Simulation summary

crystal; space group; case; method; temperature of the first symmetry change of the time-averaged structure in molecular dynamics with a universal interatomic potential [K]
Ni₅Ge₃; C2/c, #15; temperature: 1600; PET-MAD, by heating in classical dynamics; 150